DFT results

formula	symmetry	case	method	remark	result
Ta-Ti-W-Ru compound Ta2Ti3WRu6	Immm, no. 71	-	HSE06	-	density of states within about 0.4 eV of the Fermi energy 0.348 states/eV per atom; Ta5WRu6–Ti5WRu6 mixing energy (Immm endmembers as reference) 45.80 meV per atom
S2Se2VZr	P-3m1, no. 164	substitutional arsenic on the selenium site, 25% As doping	r2SCAN+D3(BJ)	-	density of states within about 0.4 eV of the Fermi energy 0.386 states/eV per atom; spin polarisation in the vicinity of the Fermi level 52.29 %; total magnetic moment per cell 1.505 Bohr magnetons; largest local spin magnetic moment μ_spin 1.400 Bohr magnetons
niobium tungsten aluminum carbide NbWAlC	P-3m1, no. 164	-	r2SCAN+SOC	-	density of states within about 0.4 eV of the Fermi energy 0.405 states/eV per atom
Pd3AgZn	C2/m	-	r2SCAN+D3(BJ)	-	density of states within about 0.4 eV of the Fermi energy 0.379 states/eV per atom
zirconium tin antimonide Zr5SnSb2	C2/c, no. 15	neutral interstitial hydrogen, 32 atoms/cell	HISS	-	density of states within about 0.4 eV of the Fermi energy 0.548 states/eV per atom
vanadium rhenium molybdenum sulfide V2ReMoS8	Pmm2, no. 25	-	r2SCAN	-	density of states within about 0.4 eV of the Fermi energy 0.286 states/eV per atom
Ti6PdAu	Pm-3	Zn substituting for Pd, 1 in 4	HSE06	-	density of states within about 0.4 eV of the Fermi energy 0.716 states/eV per atom
As2Cu5SbSe8	P1, no. 1	middle pair	HISS	-	density of states within about 0.4 eV of the Fermi energy 0.305 states/eV per atom
AsGa3In3N5	Cm, no. 8	substitutional carbon on the nitrogen site (site 4 of 5), 1 out of 15	r2SCAN+D4	-	density of states within about 0.4 eV of the Fermi energy 0.037 states/eV per atom
W3RhB3	Cmcm	S substituting for B (next to 2 B), 1 in 18	LDA	-	density of states within about 0.4 eV of the Fermi energy 0.403 states/eV per atom
In4SbSe3	I4/mmm, no. 139	neutral vacancy on the indium sublattice (next to 2 Sb and 4 Se), 32 atoms/cell	PBEsol	-	density of states within about 0.4 eV of the Fermi energy 0.301 states/eV per atom
Hf2CoAl8	P4/mmm	-	optB86b-vdW	-	density of states within about 0.4 eV of the Fermi energy 0.371 states/eV per atom
yttrium manganese gallium carbide YMn2Ga2C	P4/mmm, no. 123	neutral vacancy on the carbon sublattice, 24 atoms/cell	PBEsol	-	density of states within about 0.4 eV of the Fermi energy 0.614 states/eV per atom; spin polarisation in the vicinity of the Fermi level -28.88 %; total magnetic moment per cell 9.902 Bohr magnetons; largest local spin magnetic moment μ_spin 1.302 Bohr magnetons
Ti-Co-Au compound Ti3Co2Au3	P-62m, no. 189	substitutional cadmium on the gold site, 1 out of 9	r2SCAN+rVV10	-	density of states within about 0.4 eV of the Fermi energy 0.645 states/eV per atom
ScTiP	P4/nmm	-	r2SCAN	-	density of states within about 0.4 eV of the Fermi energy 0.749 states/eV per atom
Ti6Rh7Al16	Fm-3m	Co substituting for Rh (site 1 of 2), 1 in 7	r2SCAN	-	density of states within about 0.4 eV of the Fermi energy 0.571 states/eV per atom
BaMnAl3	Pm-3m	neutral Ba-on-Al antisite, 40-atom cell	r2SCAN	doubtful	density of states within about 0.4 eV of the Fermi energy 0.325 states/eV per atom
Pr-Li-In compound PrLiIn5	P4/mmm, no. 123	-	PBEsol+U	doubtful: the run may have ended in a false, metastable or unconverged electronic or spin state	density of states within about 0.4 eV of the Fermi energy 0.562 states/eV per atom; spin polarisation in the vicinity of the Fermi level 25.82 %; largest local spin magnetic moment μ_spin 2.569 Bohr magnetons
NbRuCoAg	Pmmm	Pt substituting for Ru, 25% Pt	PBEsol	-	density of states within about 0.4 eV of the Fermi energy 0.700 states/eV per atom; total magnetic moment per cell 1.12 Bohr magnetons; largest local spin magnetic moment μ_spin 0.344 Bohr magnetons
Pt-In-Bi compound Pt9In2Bi	P4/mmm, no. 123	substitutional antimony on the bismuth site, 1 out of 4	r2SCAN	-	density of states within about 0.4 eV of the Fermi energy 0.476 states/eV per atom
BHf4In2N	P-3m1, no. 164	-	r2SCAN	-	density of states within about 0.4 eV of the Fermi energy 0.353 states/eV per atom
θ-Al2Cu	-	substitutional nickel on the aluminum site, 3.12% Ni doping	r2SCAN	-	density of states within about 0.4 eV of the Fermi energy 0.328 states/eV per atom
V-Ir-Pt compound V2Ir3Pt3	P-6m2, no. 187	neutral iridium-on-platinum antisite defect, 24 atoms/cell	PBEsol	-	density of states within about 0.4 eV of the Fermi energy 0.805 states/eV per atom
Fe6AlSi	P4/mmm	Ge substituting for Si, 1 in 4	PBEsol	-	density of states within about 0.4 eV of the Fermi energy 0.747 states/eV per atom; spin polarisation in the vicinity of the Fermi level -39.79 %; total magnetic moment per cell 52.57 Bohr magnetons; largest local spin magnetic moment μ_spin 2.318 Bohr magnetons
GeSi4Sn3	Pmm2, no. 25	-	r2SCAN+rVV10	-	density of states within about 0.4 eV of the Fermi energy 0.054 states/eV per atom
Ba4Au3	P-1	Hf substituting for Ba (5-fold site), 1 in 20	PBEsol	-	density of states within about 0.4 eV of the Fermi energy 0.754 states/eV per atom
Sc-Rh-Ni compound Sc4RhNi2	R-3m, no. 166	-	r2SCAN+rVV10	-	density of states within about 0.4 eV of the Fermi energy 0.579 states/eV per atom
hafnium niobium nitride Hf4NbN5	I4/m, no. 87	neutral vacancy on the hafnium sublattice, 30 atoms/cell	WC	-	density of states within about 0.4 eV of the Fermi energy 0.271 states/eV per atom
Ta4N5	I4/m	Ca substituting for Ta, 25% Ca	vdW-DF-C09	-	density of states within about 0.4 eV of the Fermi energy 0.231 states/eV per atom
Co5Pd4Ni3	Cm	neutral Co vacancy (next to 4 Co, 3 Ni and 4 Pd), 36-atom cell	r2SCAN	-	density of states within about 0.4 eV of the Fermi energy 0.943 states/eV per atom; spin polarisation in the vicinity of the Fermi level -72.06 %; total magnetic moment per cell 37.38 Bohr magnetons; largest local spin magnetic moment μ_spin 2.089 Bohr magnetons
zirconium oxide Zr3O	R-3c, no. 167	-	LDA (VWN)	-	density of states within about 0.4 eV of the Fermi energy 0.638 states/eV per atom
La-Au-Zn-In compound LaAuZn2In	I-4m2, no. 119	-	r2SCAN+rVV10+SOC	-	density of states within about 0.4 eV of the Fermi energy 0.578 states/eV per atom